Compound & Functional & Maximum Si–Cl bond distance in the adsorbate [angstrom] \\
\hline
cyclo[C(CH$_{2}$CH$_{3}$)(SiCl$_{2}$)CHCHCHCH]* on Ni-terminated δ-Ni$_{2}$Si(100) (b < a < c setting) & rev-vdW-DF2 & 2.24 \\
SiCl2OCH3 adsorbed on Si-terminated TaSi2(10-12) & rev-vdW-DF2 & 2.10 \\